DFT results

At the r2SCAN level, WC in P-6m2 (WC-type structure, in shear on (11-20) along [0001], other stresses relaxed) shows a distance between the W-C neighbours that the load stretches most (at 17.5% shear strain) of 2.409 Å, a distance between the W-C neighbours that the load stretches most (at 21% shear strain) of 2.458 Å, a distance between the W-C neighbours that the load stretches most (at 24.5% shear strain) of 2.509 Å and a distance between the W-C neighbours that the load stretches most (at 28% shear strain) of 2.561 Å.